compound; case; functional; remark; C_Q(¹¹⁵In) [MHz]; quadrupolar asymmetry
a-InGaZnO₄; "In atom (bonded to 6 O; 3.37 Å from the defect) at an O vacancy (charge +2; the missing O was bonded to 1 In, 1 Ga and 1 Zn; nearest metals In at 2.1 Å, Ga at 2.3 Å, Zn at 2.4 Å, In at 3.0 Å and In at 3.4 Å)"; r²SCAN; "such values missed their lab check, which had only other elements; a learned potential made the glass"; -207; 0.65